According to r2SCAN, a (100)-oriented Nb₁₁W₅ surface [Pm3̄m] has a surface energy of 3.02 J/m².
According to r2SCAN, a (101)-oriented defect chalcopyrite cadmium thioaluminate surface (remark: may be polar) has a surface energy of 0.62 J/m².